Simulation summary

(101) FeCoSn2 surface (space group P2/m), outermost layer a half-occupied layer of Sn, subsurface a half-occupied layer of Fe, a half-occupied layer of Sn and 2 Sn by DFT (r2SCAN) -> mean in-plane tensile surface stress 1.5 N/m